Simulation summary

Formula  Space group  System  Functional  Result  experiment
A15 GaNb3  Pm-3n, no. 223  -  r²SCAN  density 8.40 g/cm3; E_coh 5.77 eV atom⁻¹; electronic density of states at the Fermi level N(EF) 1.545 per eV per atom  -
cubic N7Sc6Ti2  Fm-3m, no. 225  -  r²SCAN  density 4.44 g/cm3; decomposition energy (negative if stable) 98 meV/atom; E_coh 6.40 eV atom⁻¹; electronic density of states at the Fermi level N(EF) 0.22 per eV per atom  -
orthorhombic CoMn5S4  Pmm2, no. 25  -  r²SCAN  density 4.02 g/cm3; decomposition energy (negative if stable) 132 meV/atom; E_coh 4.07 eV atom⁻¹; electronic density of states at the Fermi level N(EF) 0.13 per eV per atom  -
monoclinic Ca4LiNaO2Sb2  P2/m, no. 10  -  r²SCAN+rVV10  density 3.79 g/cm3; decomposition energy (negative if stable) 49 meV/atom; E_coh 4.18 eV atom⁻¹  -
orthorhombic CdHgTe2  Cmmm, no. 65  -  r²SCAN+rVV10  density 6.45 g/cm3; decomposition energy (negative if stable) 62 meV/atom; E_coh 2.05 eV atom⁻¹  -
Fe5Co4Al  P4/mmm  -  r²SCAN  density 7.87 g/cm3; decomposition energy (negative if stable) 14 meV/atom; E_coh 4.82 eV atom⁻¹; electronic density of states at the Fermi level N(EF) 0.32 per eV per atom  -
WN2  P-6m2  -  r²SCAN  density 12.32 g/cm3; decomposition energy (negative if stable) 108 meV/atom; E_coh 6.21 eV atom⁻¹  WN2 (hexagonal): density 7700 kg/m³
tetragonal AlB2Fe5  I4/mcm, no. 140  -  r²SCAN  density 6.68 g/cm3; decomposition energy (negative if stable) 93 meV/atom; E_coh 5.07 eV atom⁻¹; electronic density of states at the Fermi level N(EF) 0.51 per eV per atom  -
tetragonal Ir2Ni2Pt  I4/mmm, no. 139  -  r²SCAN  density 17.68 g/cm3; E_coh 5.87 eV atom⁻¹; electronic density of states at the Fermi level N(EF) 1.116 per eV per atom  -
tetragonal Ga2Ge2Ir2OsZn  P-4n2, no. 118  -  r²SCAN  density 12.75 g/cm3; E_coh 4.91 eV atom⁻¹; electronic density of states at the Fermi level N(EF) 0.019 per eV per atom  -
cubic Be2CGaTa3  Fd-3m, no. 227  -  r²SCAN  density 11.64 g/cm3; decomposition energy (negative if stable) 51 meV/atom; E_coh 6.41 eV atom⁻¹; electronic density of states at the Fermi level N(EF) 0.31 per eV per atom  -
monoclinic In4Se3Te7  Pm, no. 6  -  r²SCAN+rVV10  density 5.90 g/cm3; decomposition energy (negative if stable) 23 meV/atom; E_coh 2.96 eV atom⁻¹  -
monoclinic Nb3Sn2Ta2Ti  C2, no. 5  -  r²SCAN  density 10.39 g/cm3; decomposition energy (negative if stable) 38 meV/atom; E_coh 5.99 eV atom⁻¹; electronic density of states at the Fermi level N(EF) 1.28 per eV per atom  -
hexagonal Br3Cl6NaTi2  P63/m, no. 176  NSP calculation  r²SCAN+U+rVV10  density 3.05 g/cm3  -
NaW2SbO8  P1  -  r²SCAN+rVV10  density 6.71 g/cm3; decomposition energy (negative if stable) 42 meV/atom; E_coh 5.76 eV atom⁻¹  -
Zn3TiSn2N6  Pmc21  -  r²SCAN  density 6.06 g/cm3; decomposition energy (negative if stable) 11 meV/atom; E_coh 4.10 eV atom⁻¹  -
tetragonal As3Ga4LiTe2  I-4m2, no. 119  -  r²SCAN+rVV10  density 5.10 g/cm3; decomposition energy (negative if stable) 22 meV/atom; E_coh 3.32 eV atom⁻¹  -
rhombohedral P6Si12W  R-3, no. 148  -  r²SCAN  density 3.14 g/cm3; decomposition energy (negative if stable) 297 meV/atom; E_coh 4.30 eV atom⁻¹; electronic density of states at the Fermi level N(EF) 0.25 per eV per atom  -
BiInN2  Pnma  -  r²SCAN+rVV10  density 8.59 g/cm3; decomposition energy (negative if stable) 303 meV/atom; E_coh 3.48 eV atom⁻¹  -
cubic AlFe5S8  F-43m, no. 216  -  r²SCAN  density 3.75 g/cm3; decomposition energy (negative if stable) 50 meV/atom; E_coh 4.24 eV atom⁻¹; electronic density of states at the Fermi level N(EF) 0.75 per eV per atom  -
c-N4Zr3  -  -  r²SCAN  density 7.04 g/cm3; decomposition energy (negative if stable) 61 meV/atom; E_coh 6.92 eV atom⁻¹  density 7.15 g/cm³ (cubic (c-N4Zr3))
2H-BaNiO3  P63/mmc  -  r²SCAN+U  density 6.13 g/cm3; decomposition energy (negative if stable) -69 meV/atom  -
Ti2TaWC4  I-4m2  -  r²SCAN  density 10.17 g/cm3; decomposition energy (negative if stable) 53 meV/atom; E_coh 7.68 eV atom⁻¹; electronic density of states at the Fermi level N(EF) 0.28 per eV per atom  -
AgI-IV  -  -  r²SCAN+rVV10  density 6.27 g/cm3; decomposition energy (negative if stable) -94 meV/atom; E_coh 2.58 eV atom⁻¹  AgI (phase not stated): density 5.71 g/cm³ (298 K), cohesive energy 108 kcal/mol